DFT results

Crystal, Symmetry, Case, Functional, Remark, Result
Al6P5As, #21, "Zn atom occupying an Al lattice site (next to 1 As and 3 P), 1 in every 24 substituted", mBEEF, doubtful: it includes the strain energy of another functional's geometry, substitution energy E_sub 2.03 eV
B1 scandium monoselenide, -, -, SOGGA11, -, electronic DOS in a window of about ±0.4 eV centered on the Fermi energy 0.641 states/eV per atom
TaTi2SnS8, C2/m, "neutral S vacancy (site 3 of 4), 24-atom cell", TM, -, electronic DOS in a window of about ±0.4 eV centered on the Fermi energy 0.390 states/eV per atom
ZnBi2F8(010), #12, slab thickness = 7.3 Å, DFT-HSE06, -, calculated minimum direct energy gap 5.934 eV
Ba3Ru4Ga4, I-42m, "neutral Ga interstitial, 33-atom cell, from the pure elements", DFT-r2SCAN, doubtful, E_f 1.30 eV
Co3Pt2Pd2Ni, #115, "Cu atom occupying a Pd lattice site, 1 in every 8 substituted", DFT-r2SCAN, -, electronic DOS in a window of about ±0.4 eV centered on the Fermi energy 0.859 states/eV per atom; spin polarization near the Fermi level -65.93 %; total magnetic moment per cell 34.14 μB; largest local magnetic moment (spin contribution) 2.221 μB
Ca2Ir3AuGe4, #115, "neutral Ca vacancy, relative to the pure elements, supercell of 40 atoms", DFT (LDA), doubtful: it includes the strain energy of another functional's geometry, E_f 4.29 eV
MgPb4Se5, #12, -, DFT-r2SCAN, -, CBM effective mass 0.22 m_e
Rb3Te2Se, #143, -, DFT-r2SCAN, -, V/N 45.4 Å³ per atom
CeH2P2O6, #164, "2D form, 2L", HSE06+D3, -, calculated minimum direct energy gap 3.439 eV
HfTaNiSi2, C2/m, -, SOGGA, -, electronic DOS in a window of about ±0.2 eV centered on the Fermi energy 0.484 states/eV per atom
Rh2Al5, #194, -, r2SCAN+SOC, -, formation energy from the elements -0.80 eV per atom
CaBi2HfO6, R3, -, DFT-r2SCAN, -, unit cell dimension a 5.902 Å; cell length c 14.81 Å
ScAlN2, C2/m, "Sn substituting for Al (site 3 of 3), 1 in 8", LAK, doubtful: it includes the strain energy of another functional's geometry, substitution energy E_sub 4.55 eV
Ti2ZnAl(110), #123, slab thickness = 7.9 Å, MS1, -, electronic DOS in a window of about ±0.2 eV centered on the Fermi energy 1.123 states/eV per atom
ScAu4Zn2Al, #166, "neutral antisite Au on the Sc sublattice, relative to the pure elements, supercell of 32 atoms", DFT-r2SCAN, -, E_f 2.17 eV